Crystal, Case, Theory, Remark, Core-level C 1s binding-energy shift (relative to C bonded to 3 H and C in gaseous APTES) [eV]
a-SiO2 (4.1 OH/nm²), "C atom (in a molecule with no bond to the surface; bonded to 3 H and C; 2.9 Å above the adsorbate-free surface's top heavy atom) of intact adsorbed (3-aminopropyl)triethoxysilane, 0.69 nm⁻² coverage", HSE06 ΔSCF on r²SCAN+rVV10 geometries, "not checked against measurements; one small patch, and a learned potential made the glass; the surface is metastable, as it has a lower form", 0.71